the reaction Al(Me-amd)* → Al* + Me-amd* on Al-terminated θ-CuAl2(001) precovered with 8.2 N per nm², 1.46 nm² cell, Me-amd: N,N'-dimethylacetamidinate / rev-vdW-DF2 (remark: this method missed its lab check on clean surfaces' barriers; the saddle has no imaginary mode on a rigid slab; the surface itself rearranges; the search may have missed a lower arrangement of the layer; may include a further rebuilding of the surface; the barrier may be too low, as DFT didn't follow the whole path; DFT didn't follow the whole path; it binds differently on the clean surface) / change in apparent activation energy relative to the clean surface, both measured from the gas phase: 0.60 eV
reaction Hf(HI)N* → HfN* + HI* on Hf/N-terminated HfN(100) / harmonic transition-state theory on RPBE//rev-vdW-DF2 (remark: the program warned about an electronic state; freeing the products takes more than this barrier; the saddle is mainly another motion than the bond's breaking; a reactant or product has no intact minimum) / log10(kf/s⁻¹) at 200 °C: 9.5 / log10(kf/s⁻¹) at 300 °C: 10.0 / log10(kf/s⁻¹) at 400 °C: 10.3
hydrogenated amorphous carbon (a-C:H) with 36% H (modelled as C96H54), one CO molecule, at one cell's lowest site, centred 2.64 Å from the nearest atom of the undisturbed glass, closest contact O to H 2.67 Å / r²SCAN on r²SCAN+rVV10 geometries (remark: not checked against measurements; the glass is a bond-switching model; for the intact gas, which may also react with the glass) / ΔE_sol (free gas → dissolved state, negative if exothermic): -0.06 eV
monoclinic HfO2 (P21/c), interstitial N, net spin 0 μB at charge +1 and 1 μB at charge 0, in a metastable form at charge +1 / DD-r²SCAN / offset ΔQ of the potential energy curve minima for charge states +1 and 0: 7.05 amu^½ Å / maximum ionic displacement between the +1 and 0 charge states: 0.93 Å
stack of nitrided SiO2 on Si(001), interface 2 / hybrid DFT (HSE06) (remark: one small model of the interface; this method missed its lab check) / valence band edge of Si relative to that of amorphous SiO2: 3.77 eV / ΔEC = EC(a-SiO2) − EC(Si): 2.58 eV
the aqueous cleavage of the Si-N bond of Si(NH2)2(OH)-NHSiH3 (a cluster model of silicon nitride) by H2O2 (keeping its O-O bond), 3 further explicit waters, etchant at 1 mol/L, associative path / ωB97M-V/SMD//B3LYP-D4 (remark: this method missed its lab check; the change with temperature is unreliable; ωB97M-V's Si-N barriers are far below those from measured etch rates) / activation free energy at 80 °C (largest rise from the reactants or any earlier minimum): 74.0 kJ mol⁻¹ / base-10 logarithm of the per-bond Eyring rate in s⁻¹ at 80 °C and an etchant concentration of 1 mol L⁻¹: 1.9
La2TeI2 (R-3m), r2SCAN structure / r²SCAN + Boltzmann transport with a constant relaxation time (remark: this method missed its lab check on Hall coefficients for a constant mean free path; without dispersion, so weakly bound layers or chains may lie too far apart; the mean Hall coefficient's sign depends on the scattering that is assumed; so anisotropic that a polycrystal's value can lie far from the mean; numerically unsure, as it hardly conducts in one direction) / weak-field ordinary Hall coefficient at 295 K with the magnetic field along the a axis: 7.08 ×10⁻¹⁰ m³/C / initial slope dρ_H/dB of the ordinary Hall resistivity at 295 K for B ∥ c (negative if electron-like): -0.804 ×10⁻¹⁰ m³/C / orientationally averaged weak-field ordinary Hall coefficient at 295 K: 4.45 ×10⁻¹⁰ m³/C
alpha-quartz SiO2 (P3221), As on Si's site, charge 0, spin 1/2, about C2 symmetry, nucleus: Si with 4 O at 1.61 to 1.62 Å, 3.09 Å from the atom with the most spin, mean of 2 alike / PBEsol on HSE06 geometries (remark: this charge is never the stable one) / N↑ − N↓ in the atom's Voronoi cell: 0.005 electrons
the reaction Ta(C2H5)(CH3)3Cl* → Ta(C2H4)(CH3)3Cl* + H* on Al-terminated Al3Ta(110) / harmonic transition-state theory on rev-vdW-DF2 (remark: this method missed its lab check on barriers; the barrier may be far too high, as the path may not begin at the reactant's lowest pose; further bonds break past the saddle) / log10(kf/s⁻¹) at 200 °C: 4.6 / log10(kf/s⁻¹) at 300 °C: 6.0 / log10(kf/s⁻¹) at 400 °C: 7.0 / log10 of the reverse rate constant in s⁻¹ at 300 °C, per site at unit coverages: 8.6
w-AlN:La with La at 16.7% of cation sites, (0001) film at -1% biaxial strain, one quasi-random Al40La8N48 cell, uniform polarization reversal through the layered hexagonal structure / r²SCAN+rVV10 (remark: this method missed its lab check; real films switch at far lower fields) / intrinsic coercive field for forward switching, from the steepest slope of the energy path: 47.2 MV/cm / backward intrinsic coercive field (maximum-slope estimate from the switching path): 46.7 MV/cm
c-indium oxide, Fe_In center, charge 0, spin 5/2, on the In site with 6 O at a mean 2.19 Å, about C2 symmetry, nucleus: Fe with 6 O at 2.02 to 2.16 Å, part of the defect and with the most spin / PBEsol on HSE06 geometries (remark: transition-metal guests' couplings missed their lab check; the orbital term is left out, and may be large) / ⁵⁷Fe isotropic HFC constant: -16.0 MHz / b(⁵⁷Fe) in A∥ = a + 2b: -0.07 MHz
InGaZnO4 with an amorphous structure, Ga atom (bonded to 4 O at 1.83 to 1.90 Å), defect-free, quenched sample 2 / LAK on r²SCAN geometries (remark: such values missed their lab check; a learned potential made the glass) / C_Q(⁷¹Ga): -16.6 MHz
reaction Al(Me-amd)(CH3)2* → Al(Me-amd)(CH3)* + CH3* on Ru(10-11), Me-amd: N,N'-dimethylacetamidinate / harmonic transition-state theory on rev-vdW-DF2 (remark: this method missed its lab check on barriers; the saddle is mainly another motion than the bond's breaking) / log10(kf/s⁻¹) at 200 °C: 11.7 / log10(kf/s⁻¹) at 300 °C: 11.8 / log10(kf/s⁻¹) at 400 °C: 11.9 / log10 of the reverse rate constant in s⁻¹ at 300 °C, per site at unit coverages: 3.2 / log10 of the reactive sticking probability at 300 °C: 0.0
alpha-alumina (R-3c), Te_O center, charge 0, atom: Al with 5 O at 1.76 to 2.25 Å and 1 Te at 2.36 Å, 2.4 Å from the defect / DFT (r2SCAN) / Al Bader charge q (ground state): 2.46 e / change in Al Bader charge relative to the perfect crystal: -0.05 e
amorphous In-Ga-Zn oxide (In:Ga:Zn = 1:1:2), Zn atom (neighbours O at 1.94, 1.98 and 2.12 Å; H at 1.66 Å; nearest metal Zn at 2.89 Å; 1.66 Å from the defect) at an O vacancy holding one H (charge +1; as H on metal; the missing O was bonded to 1 Ga and 2 Zn; nearest metals Zn at 1.7 Å, Zn at 1.8 Å, Ga at 2.6 Å, Zn at 3.1 Å and Ga at 3.2 Å) / DFT (r2SCAN) (remark: not checked against measurements; a learned potential made the glass; without the cell's charged background, about 0.2 eV higher per unit of positive charge; with the core hole its sign may differ) / Zn 1s binding energy shift in the initial-state approximation, relative to the Zn mean in the pristine film: 0.48 eV / Zn 1s binding energy shift without final-state effects, relative to the same atom in the absence of the defect: 0.71 eV
AlN(10-10) with NH2 and H coadsorbed on all surface Al and N sites, respectively (one per site), reaction N-AlMeCl* + NH2 → N-AlCl(CH2)* + NH3 (hydrogen abstraction by a radical; following N-H* + AlMe2Cl → N-AlMeCl* + CH4; the grafted Al is bonded to one N and one NH2 of the surface), 0.93 nm² cell / RPBE//r²SCAN+rVV10 (remark: not checked against measurements) / net energy change from isolated reactants to isolated products: -0.50 eV / reaction energy from isolated reactants to adsorbed products (before desorption): -0.52 eV / energy cost of releasing the product molecule from the surface into the gas phase: 0.02 eV